Simulation summary

Task: estimate the PBEsol on rescaled r2SCAN geometries result for an excess carbon atom in a-Ir45Ta55 (one supercell, rate-limiting saddle of the lowest-barrier percolating path, Ir at 1.99 Å and Ta at 2.06 and 2.12 Å nearby, without ZPE) (remark: not checked against measurements; for H in metallic glasses such barriers are mostly above the measured ones; a learned potential made the glass).
Answer: activation energy of permeation (per atom, from diamond) 1.38 eV and activation energy of diffusion 2.97 eV

Task: estimate the PBEsol on rescaled r2SCAN geometries result for an excess chlorine atom in a-Al60Ti40 (in one cell, at the highest saddle of the easiest endless path, with nearby atoms Ti 2.26, Al 2.29, Ti 2.33, Ti 2.34 Å away, without zero-point energy) (remark: not checked against measurements; for H in metallic glasses such barriers are mostly above the measured ones; a learned potential made the glass).
Answer: activation energy of permeation (per atom, from Cl2 gas) 1.12 eV